{"formula": "Na₂TaNbO₆", "sg": "R3, no. 146", "case": "ε_biax = -1% in the (0001) plane", "xc": "DFT-PBEsol", "(0001) out-of-plane strain [%]": 0.751}
{"formula": "InGa₃Te₄", "sg": "P3m1, no. 156", "case": "ε_biax = +0.8% in the (0001) plane", "xc": "PBE+D3(BJ)", "(0001) out-of-plane strain [%]": -0.566}